Computed values

crystal & space group & theory & shear modulus [GPa] & Young's modulus [GPa] & Poisson ratio & density [g/cm³] & hydrostatic bulk modulus [GPa] & universal anisotropy index & observed \\
\hline
phosphenic fluoride (PO$_{2}$F) & P2$_{1}$2$_{1}$2$_{1}$ & r2SCAN+rVV10 & 18.9 & 45.6 & 0.21 & 2.80 & 20.8 & 1.2 & - \\
AgCr2S4 & Fd-3m & DFT-r2SCAN & 22.5 & 62.1 & 0.38 & 4.33 & 86.7 & 0.40 & - \\
Sr$_{2}$BN$_{2}$F & Pnma & DFT-r2SCAN & 22.3 & 60.8 & 0.36 & 3.94 & 72.5 & 2.7 & Sr2BN2F (orthorhombic): density 3.933 g/cm³ (X-ray density) \\
Ag$_{3}$MnF$_{6}$ & P2$_{1}$/c & r2SCAN+U & 10.0 & 28.5 & 0.42 & 5.91 & 53.6 & 1.6 & - \\
Sr6AlIr2O12 & C2/m & DFT-r2SCAN & 75.8 & 193 & 0.27 & 6.65 & 141 & 0.08 & - \\
Hf6CuAs2 & P-62m & DFT-r2SCAN & 78.4 & 199 & 0.27 & 12.5 & 141 & 0.32 & - \\
Er$_{2}$FeGa$_{8}$ & P4/mmm & DFT-r2SCAN & 52.6 & 130 & 0.23 & 8.13 & 81.3 & 0.07 & - \\
Rh$_{2}$GaB$_{2}$ & I4/mmm & DFT-r2SCAN & 81.8 & 219 & 0.34 & 8.91 & 225 & 0.58 & - \\